Simulation summary

Compound; Symmetry; System; expt.; Method; Result
AgHg2GaSe2S2; Cm; -; -; HSE; computed least direct gap 0.69 eV
Ba3SrMo4O16; P1; -; -; r2SCAN+U; volume 16.2 Å³/atom
magnesium zinc selenide (Mg3ZnSe4); P-43m; temperature: 300, grain: 1; -; Boltzmann equation in r2SCAN; "mean lattice thermal conductivity at 300 K by the Boltzmann equation in r2SCAN 16.21 W/(m K); lattice thermal conductivity in its worst direction at 300 K by the Boltzmann equation in r2SCAN 16.21 W/(m K); ratio of the best direction's lattice thermal conductivity to the worst's at 300 K by the Boltzmann equation in r2SCAN 1.00; mean width of the phonons, as a share of their frequency, at 300 K by the Boltzmann equation in r2SCAN 0.78 %; share of the lattice thermal conductivity that is tunnelling between modes at 300 K by the Boltzmann equation in r2SCAN 1.01 %; mean lattice thermal conductivity in grains of 1 nm at 300 K by the Boltzmann equation in r2SCAN 0.561 W/(m K)"
Gd-Cd-Sn compound GdCdSn; P-62m; -; -; r²SCAN; bulk modulus 64 GPa
indium telluride (In2Te); P-3m1; -; -; HSE; computed band gap 0.00 eV
copper zinc germanide (Cu6Zn2Ge); P-1; (122) surface plane; -; r²SCAN; surface energy 1.20 J/m2
lanthanum silver sulfide (LaAg3S3); R-3; -; -; HSE; "computed least direct gap 2.28 eV; density 5.73 g/cm³; energy above competing phases 22 meV/atom"
CsCl-type ScRu; -; -; Young's modulus 155 GPa (B2); r²SCAN; "shear modulus 59 GPa; Young's modulus 156 GPa"